triclinic Ag4B4TeSSe6 (space group P1) / r2SCAN / density: 5.993 g/cm³ / mean distance to the nearest neighbour: 2.196 Å / lattice constant a: 5.698 Å / lattice constant b: 5.968 Å / lattice constant c: 10.54 Å / mean distance from S to its 2 nearest neighbours: 1.928 Å